{"compound": "Sr₂La₂Cr₃MoO₁₂", "space_group": "C2/m, No. 12", "system": "(001) face, a half-occupied layer of Cr termination above O", "method": "r2SCAN+U", "calculated gap at face [eV]": 1.03}
{"compound": "bismuth diselenide", "space_group": "C2/m, No. 12", "method": "r2SCAN+rVV10", "exfoliation energy [meV/Å²]": 35.7, "exfoliation energy [meV/atom]": 182, "layer ionisation energy [eV]": 4.69}
{"compound": "Fe5Co6Al", "space_group": "Immm", "system": "(011) surface, ending in half a plane of Al over Co", "method": "r2SCAN", "surface energy [J/m2]": 2.89}
{"compound": "Sr₃Al₄O₉", "space_group": "P-1, No. 2", "system": "paired Al-on-Sr and Sr-on-Al antisites, charge: 0", "method": "r2SCAN", "energy to exchange two nearby atoms [eV]": 3.54}
{"compound": "β-LiAsSe₂", "system": "Li antisite on the As site", "method": "r2SCAN with HSE06 band edges", "remark": "further charges may be stable", "transition level above valence band (+2/0) [eV]": 0.28, "transition level below conduction band (+2/0) [eV]": 1.01, "transition level above valence band (0/-2) [eV]": 0.87, "transition level below conduction band (0/-2) [eV]": 0.41}
{"compound": "copper iodide", "space_group": "P-3m1, No. 164", "system": "(10-10) face, CuI termination above CuI, from the bulk band edges", "method": "r2SCAN+rVV10", "ionization energy [eV]": 5.39, "measured": "CuI (F-43m): ionisation energy 6 eV (photoemission threshold)"}
{"compound": "AuNbS₂", "space_group": "P-6m2, No. 187", "system": "(0001) face, S termination above Nb", "method": "r2SCAN", "work function [eV]": 5.92}
{"compound": "Sr4AlNbO8", "space_group": "P21/c", "system": "F on O's site, site 4e at 0.16 0.7 0.02, in the growth that favours it most", "method": "r2SCAN with HSE06 band edges", "remark": "further charges may be stable", "formation energy with Fermi level at valence band top (charge +1) [eV]": -2.92}
{"compound": "GdO₂", "space_group": "C2/m, No. 12", "system": "(11-1) face, O termination above O and Gd, from the bulk band edges", "method": "r2SCAN", "ionization energy [eV]": 5.73}
{"compound": "Ba2SeS", "space_group": "R-3m", "system": "S vacancy", "method": "DD-RSH-CAM", "remark": "further charges may be stable", "transition level above valence band (+2/+1) [eV]": 2.12, "transition level below conduction band (+2/+1) [eV]": 1.47, "transition level above valence band (+1/0) [eV]": 3.28, "transition level below conduction band (+1/0) [eV]": 0.31}
{"compound": "double perovskite Sr₂SmSbO₆", "system": "Sm vacancy", "method": "r2SCAN with HSE06 band edges", "remark": "4f levels left out", "transition level above valence band (+3/+1) [eV]": 1.08, "transition level below conduction band (+3/+1) [eV]": 4.55, "transition level above valence band (+1/0) [eV]": 1.26, "transition level below conduction band (+1/0) [eV]": 4.37, "transition level above valence band (-2/-3) [eV]": 1.78, "transition level below conduction band (-2/-3) [eV]": 3.85}
{"compound": "Sr₆Se₅S", "space_group": "C2/m, No. 12", "system": "(131) face, Sr₆Se₅S termination above Sr₆Se₅S, from the bulk band edges", "method": "HSE06", "electron affinity [eV]": 1.96}
{"compound": "NiV₂O₆·4H₂O", "space_group": "C2/c, No. 15", "system": "(001) face, H termination above O (out of VO₂H₂), O, VOH₂ (out of VO₂H₂) and 2 O", "method": "r2SCAN+U", "surface energy [J/m2]": 0.39}
{"compound": "wurtzite indium phosphide", "system": "O incorporated on the P sublattice", "method": "r2SCAN+rVV10 with HSE06 band edges", "unpaired electrons (charge +1)": 0.00, "unpaired electrons (charge 0)": 1, "unpaired electrons (charge -1)": 0.00}
{"compound": "diopside (CaMgSi2O6)", "space_group": "C2/c", "system": "Si on Mg's site", "method": "r2SCAN with HSE06 band edges", "remark": "further charges may be stable", "zero phonon line (hole capture at charge 0) [eV]": 5.06, "relaxation energy (hole capture at charge 0) [eV]": 1.74, "mean phonon energy (hole capture at charge 0) [meV]": 72, "lower bound on the Huang Rhys factor (hole capture at charge 0)": 24.0, "classical barrier to nonradiative capture (hole capture at charge 0) [eV]": 1.59, "emission peak if radiative (hole capture at charge 0) [eV]": 3.32}
{"compound": "Bi₃InO₆", "space_group": "R-3, No. 148", "system": "Bi antisite on the In site, site 3b at 0 0 0.5, in the growth that favours it most", "method": "r2SCAN with HSE06 band edges", "remark": "further charges may be stable", "formation energy with Fermi level at valence band top (charge 0) [eV]": 0.07}